HfF4(100), reaction Hf* + 4 F* + 4 HCOOH(g) → Hf vacancy + Hf(HCOO)4(g) + 4 HF(g) at a top Hf atom (originally bonded to 6 F), 1.52 nm² supercell / HSE06-D3(BJ)//r2SCAN+rVV10 (remark: r2SCAN+rVV10 missed its lab check on which materials etch) / overall reaction energy per atom removed 3.96 eV
bulk AlF3 crystal (R-3c), etch reaction AlF3(s) + HCOOH(g) → AlF2(HCOO)(g) + HF(g) / r2SCAN+rVV10 / overall reaction energy per atom removed 3.08 eV
β-ZrF4 (-111) surface, reaction Zr* + 4 F* + CO(g) → Zr vacancy + ZrF4(CO)(g) at a top Zr atom (originally bonded to 6 F), 1.80 nm² supercell / ωB97M-V//r2SCAN+rVV10 (remark: not checked against measurements) / overall reaction energy per atom removed 2.44 eV
fluorinated α-Al2O3(0001) with 10.2 F/nm², reaction Al* + 3 F* + 3 Hacac(g) → Al vacancy + Al(acac)3(g) + 3 HF(g) at a top Al atom (originally bonded to 3 F and 3 O), after surface restructuring, in a cell of 1.37 nm² / r2SCAN+rVV10 (remark: this method missed its lab check on which materials etch; the starting site has a lower form; the surface has many rebuilt forms, and lower ones may exist) / overall reaction energy per atom removed 3.51 eV
bare (-111) surface of monoclinic HfO2, reaction Hf* + 4 CH3COOH(g) → Hf vacancy holding 4 H + Hf(CH3COO)4(g) at a top Hf atom (originally bonded to 6 O), 1.31 nm² supercell / RPBE//r2SCAN+rVV10 (remark: r2SCAN+rVV10 missed its lab check on which materials etch; the last uptake includes an O atom's return to its site) / overall reaction energy per atom removed -1.33 eV